Computed values

1. Ti4N3SO in Cm, monoclinic: r2SCAN meta-GGA density of states within about 0.2 eV of the Fermi energy 0.392 states/eV per atom
2. Mo3Ag intermetallic in Pm-3n, cubic: r2SCAN meta-GGA density 10.37 g/cm^3, average nearest-neighbor distance 2.586 Å, lattice parameter a 5.023 Å, average distance from the Ag site to its 12 nearest neighbors 2.808 Å
3. sodium lanthanum tantalum oxide (NaLa2TaO6) in P2_1/c, monoclinic, +0.8% (100) biaxial strain: DFT (PBEsol) (remark: doubtful) harmonic average of the effective mass of holes over crystal directions 2.934 m0
4. Sr2Ni4Si3 in I-4m2, on the lattice of Sr2Pt4Si3: r2SCAN meta-GGA (remark: doubtful) density of states within about 0.2 eV of the Fermi energy 0.595 states/eV per atom
5. L12 Pd3Ti, +1.2% (111) biaxial strain: r2SCAN meta-GGA (remark: doubtful: the average over energy may be far from the value at the Fermi level itself, and can even change the other way) density of states within about 0.2 eV of the Fermi energy 0.537 states/eV per atom, ⟨v_F⟩ 2.209 10⁵ m/s
6. KCd4Bi3 intermetallic in P4/mmm, tetragonal: MACE-MPA-0 (machine-learned potential) (remark: without LO-TO splitting) highest Γ-point phonon frequency 108 cm-1
7. indium manganese gallium chloride (InMnGaCl6) in P312, trigonal, FM ordering: DFT (PBEsol) atomic volume 26.5 Å3/atom
8. ZrTaRu2 in P4/mmm: r2SCAN meta-GGA lattice parameter a 3.152 Å, lattice parameter c 6.648 Å, density 11.92 g/cm^3, average nearest-neighbor distance 2.750 Å, smallest first-neighbour distance of ruthenium 2.718 Å, largest Ru–ligand distance in the first coordination shell 3.538 Å